Relaxed structures from a DFT study of Cr at the coincidence interface of Ru(0001) with O-terminated α-quartz SiO2(0001)

They can include metastable forms and reference structures, such as a clean host or a free molecule. Learned potentials proposed many of the starting structures, and made any amorphous part.

A slab (CrO48Ru90Si20, net moment 1.8 μB), relaxed in r2SCAN with the first 25 atoms held:
159
Lattice="9.4652 2.342 0 -6.7608 7.0261 0 0 0 37.14" pbc="T T F"
Si 2.09 1.326 15.209
Si 6.592 3.058 15.228
Si 3.557 6.033 15.206
Si -1.089 5.077 15.303
O 6.552 4.449 16.041
O 3.452 4.636 15.992
O 1.813 2.608 16.143
O -4.709 7.048 16.205
O 6.249 1.89 16.342
O -1.665 6.231 16.326
O 3.222 7.204 16.305
O -0.812 3.856 16.372
Ru -3.401 7.061 17.901
Ru -0.624 2.4 18.028
Ru 2.076 2.408 18.04
Ru 4.856 2.367 17.996
Ru -1.95 4.682 17.99
Ru 0.694 4.678 18.018
Ru 3.458 4.68 17.973
Ru 6.185 4.686 17.969
Ru 2.101 7.044 17.993
Ru -5.979 7.071 17.987
Ru -0.599 7.055 17.959
Ru 4.692 7.06 17.988
Ru 7.449 2.318 18.052
O -1.025 1.63 6.494
O 3.568 2.667 6.6
O -4.175 4.887 6.569
O 0.578 6.061 6.556
O -0.003 7.234 7.498
O -1.49 2.721 7.587
O 3.102 3.803 7.644
O -4.783 6.006 7.561
Si -0.61 1.429 8.045
Si 4.046 2.576 8.145
Si -3.844 4.816 8.149
Si 0.9 6.046 8.141
O 0.889 1.58 8.555
O 5.559 2.834 8.572
O -2.418 5.2 8.747
O 2.344 6.384 8.728
O 8.151 2.682 8.994
O 4.934 6.063 9.12
O 3.423 1.505 9.177
O 0.187 5.011 9.153
Si 6.696 2.539 9.673
Si 1.922 1.339 9.764
Si -1.274 4.87 9.829
Si 3.469 5.97 9.803
O -0.181 8.071 10.274
O -1.435 3.368 10.4
O 3.212 4.479 10.376
O -4.975 6.908 10.441
O 1.65 2.445 10.916
O 6.556 3.591 10.896
O -1.414 5.909 11.067
O 3.397 6.968 11.069
Si 2.361 3.744 11.549
Si -2.199 2.537 11.56
Si -0.809 7.32 11.563
Si -5.543 6.022 11.674
O 1.246 4.71 12.204
O -1.981 8.207 12.212
O 6.137 5.782 12.271
O 2.643 9.063 12.37
O -1.113 2.092 12.665
O 3.358 3.323 12.734
O -4.344 5.785 12.747
O 0.352 7.098 12.67
Si 1.144 5.862 13.34
Si -0.417 0.859 13.432
Si 4.316 2.205 13.368
Si -3.562 4.538 13.433
O 2.6 6.241 13.905
O 0.984 1.334 14.049
O 5.572 2.991 13.991
O -2.129 4.923 14.083
O 3.551 1.375 14.517
O 8.068 2.717 14.623
O 5.039 6.296 14.645
O 0.337 5.391 14.655
Ru -0.609 0.8 20.034
Ru 2.095 0.8 20.026
Ru -1.985 3.145 20.042
Ru 3.448 3.148 20.047
Ru -3.329 5.505 20.005
Ru -0.628 5.507 20.025
Ru 2.084 5.487 20.019
Ru 4.794 5.492 20.02
Ru -1.967 7.826 20.02
Ru 3.419 7.84 20.047
Ru 0.734 3.143 20.063
Ru 6.14 3.169 20.057
Ru 0.733 7.832 20.069
Ru -0.623 2.37 22.183
Ru 2.09 2.371 22.172
Ru 4.784 2.37 22.17
Ru 7.499 2.38 22.185
Ru -1.985 4.718 22.159
Ru 0.738 4.718 22.168
Ru 3.437 4.716 22.175
Ru 6.13 4.726 22.175
Ru 2.083 7.049 22.172
Ru -6.028 7.064 22.189
Ru -3.321 7.057 22.164
Ru -0.623 7.057 22.17
Ru 4.791 7.056 22.165
Ru -0.617 0.812 24.32
Ru 2.086 0.81 24.323
Ru -1.972 3.157 24.318
Ru 0.731 3.155 24.329
Ru 3.437 3.157 24.317
Ru 6.138 3.154 24.323
Ru -3.327 5.498 24.323
Ru -0.622 5.495 24.313
Ru 2.083 5.494 24.319
Ru 4.788 5.498 24.317
Ru -1.971 7.837 24.319
Ru 0.731 7.838 24.326
Ru 3.437 7.837 24.322
Ru 2.083 2.376 26.449
Ru -3.323 7.056 26.448
Ru 2.084 7.06 26.447
Ru 4.79 7.06 26.448
Ru -0.619 2.376 26.451
Ru 4.789 2.373 26.453
Ru 7.493 2.371 26.452
Ru -1.974 4.719 26.454
Ru 0.73 4.713 26.454
Ru 3.436 4.717 26.456
Ru 6.142 4.718 26.45
Ru -6.027 7.059 26.464
Ru -0.617 7.059 26.454
Ru -0.608 0.808 28.582
Ru 2.075 0.807 28.583
Ru -1.973 3.16 28.589
Ru 0.733 3.15 28.596
Ru 3.44 3.154 28.585
Ru 6.14 3.16 28.586
Ru -3.327 5.5 28.596
Ru -0.62 5.498 28.589
Ru 2.082 5.495 28.588
Ru 4.787 5.495 28.584
Ru -1.967 7.838 28.59
Ru 0.737 7.841 28.595
Ru 3.437 7.851 28.585
Ru -0.635 2.393 30.635
Ru 2.1 2.398 30.635
Ru 4.796 2.368 30.633
Ru 7.469 2.379 30.634
Ru -1.975 4.714 30.64
Ru 0.739 4.713 30.64
Ru 3.427 4.717 30.634
Ru 6.144 4.725 30.633
Ru 2.08 7.039 30.634
Ru 4.797 7.037 30.635
Ru -3.301 7.063 30.635
Ru -0.622 7.066 30.64
Cr -6.028 7.06 30.744

A slab (CrO48Ru91Si20, net moment 3.1 μB), relaxed in r2SCAN with the first 25 atoms held:
160
Lattice="9.4652 2.342 0 -6.7608 7.0261 0 0 0 37.14" pbc="T T F"
Si 2.09 1.326 15.209
Si 6.592 3.058 15.228
Si 3.557 6.033 15.206
Si -1.089 5.077 15.303
O 6.552 4.449 16.041
O 3.452 4.636 15.992
O 1.813 2.608 16.143
O -4.709 7.048 16.205
O 6.249 1.89 16.342
O -1.665 6.231 16.326
O 3.222 7.204 16.305
O -0.812 3.856 16.372
Ru -3.401 7.061 17.901
Ru -0.624 2.4 18.028
Ru 2.076 2.408 18.04
Ru 4.856 2.367 17.996
Ru -1.95 4.682 17.99
Ru 0.694 4.678 18.018
Ru 3.458 4.68 17.973
Ru 6.185 4.686 17.969
Ru 2.101 7.044 17.993
Ru -5.979 7.071 17.987
Ru -0.599 7.055 17.959
Ru 4.692 7.06 17.988
Ru 7.449 2.318 18.052
O -1.023 1.636 6.496
O 3.566 2.671 6.604
O -4.182 4.899 6.573
O 0.576 6.068 6.558
O -0.008 7.238 7.501
O -1.488 2.727 7.589
O 3.104 3.808 7.647
O -4.792 6.013 7.57
Si -0.609 1.435 8.047
Si 4.046 2.579 8.147
Si 0.895 6.05 8.143
Si -3.851 4.821 8.153
O 0.889 1.587 8.56
O 5.559 2.835 8.575
O 2.337 6.388 8.736
O -2.425 5.204 8.753
O 8.151 2.687 8.996
O 4.928 6.063 9.12
O 3.422 1.51 9.181
O 0.181 5.011 9.151
Si 6.696 2.541 9.675
Si 1.922 1.342 9.768
Si -1.278 4.872 9.831
Si 3.465 5.972 9.806
O -0.178 8.073 10.276
O -1.438 3.371 10.403
O 3.209 4.481 10.379
O -4.974 6.91 10.443
O 1.65 2.446 10.922
O 6.555 3.593 10.899
O -1.415 5.912 11.069
O 3.398 6.97 11.073
Si -2.202 2.539 11.563
Si 2.359 3.747 11.553
Si -0.81 7.324 11.564
Si -5.544 6.025 11.676
O 4.777 1.187 12.209
O 1.243 4.714 12.205
O 6.134 5.784 12.27
O 2.641 9.067 12.369
O -1.116 2.095 12.668
O 3.355 3.328 12.74
O -4.345 5.788 12.75
O 0.348 7.101 12.675
Si 1.143 5.865 13.341
Si -0.417 0.861 13.433
Si 4.314 2.208 13.368
Si -3.563 4.54 13.434
O 2.6 6.243 13.905
O 0.983 1.336 14.05
O 5.572 2.992 13.991
O -2.129 4.923 14.083
O 3.551 1.375 14.517
O 8.068 2.718 14.623
O 5.039 6.296 14.646
O 0.338 5.392 14.657
Ru -0.61 0.802 20.035
Ru 2.095 0.801 20.029
Ru -1.985 3.145 20.041
Ru 3.448 3.147 20.046
Ru -3.328 5.505 20.005
Ru -0.628 5.506 20.025
Ru 2.084 5.486 20.018
Ru 4.795 5.492 20.02
Ru -1.967 7.826 20.02
Ru 3.419 7.838 20.049
Ru 0.734 3.143 20.06
Ru 6.14 3.169 20.056
Ru 0.732 7.831 20.069
Ru -0.623 2.371 22.187
Ru 2.091 2.371 22.176
Ru 4.784 2.37 22.17
Ru 7.498 2.381 22.185
Ru -1.984 4.718 22.158
Ru 0.739 4.718 22.171
Ru 3.438 4.715 22.174
Ru 6.13 4.724 22.175
Ru 2.082 7.048 22.173
Ru -6.029 7.064 22.177
Ru -3.319 7.058 22.165
Ru -0.623 7.056 22.169
Ru 4.791 7.054 22.166
Ru -0.618 0.813 24.321
Ru 2.087 0.81 24.324
Ru -1.971 3.154 24.321
Ru 0.731 3.154 24.324
Ru 3.436 3.155 24.32
Ru 6.139 3.153 24.323
Ru -3.326 5.498 24.313
Ru -0.622 5.494 24.314
Ru 2.084 5.494 24.321
Ru 4.787 5.498 24.316
Ru -1.973 7.836 24.319
Ru 0.73 7.837 24.318
Ru 3.436 7.836 24.319
Ru -1.973 4.717 26.446
Ru -6.027 7.058 26.45
Ru 4.788 7.059 26.448
Ru -0.62 2.374 26.463
Ru 2.084 2.375 26.461
Ru 4.79 2.373 26.454
Ru 7.492 2.373 26.457
Ru 0.73 4.715 26.459
Ru 3.437 4.716 26.452
Ru 6.139 4.717 26.451
Ru -3.322 7.056 26.454
Ru -0.62 7.057 26.452
Ru 2.086 7.06 26.452
Ru -0.614 0.806 28.583
Ru 2.083 0.806 28.582
Ru -1.978 3.159 28.581
Ru 0.733 3.154 28.599
Ru 3.439 3.162 28.583
Ru 6.144 3.155 28.587
Ru -3.327 5.495 28.594
Ru -0.629 5.495 28.584
Ru 2.092 5.5 28.58
Ru 4.789 5.5 28.592
Ru -1.972 7.841 28.588
Ru 0.73 7.836 28.586
Ru 3.44 7.836 28.594
Ru 4.774 2.384 30.636
Ru 7.508 2.384 30.636
Ru -1.976 4.716 30.645
Ru 3.437 4.722 30.648
Ru 6.148 4.708 30.638
Ru -0.621 7.042 30.635
Ru -6.026 7.057 30.646
Ru -3.321 7.07 30.639
Ru 2.077 7.057 30.638
Ru 4.787 7.059 30.641
Ru -0.686 2.341 30.664
Ru 2.147 2.338 30.666
Ru 0.735 4.788 30.664
Cr 0.73 3.156 32.605
